Crystal	Symmetry	System	Method	Total magnetic moment per atom [Bohr magnetons per atom]
cubic NiGeC	No. 216	lattice parameters set to NiSiC values	DFT-PBEsol	0.00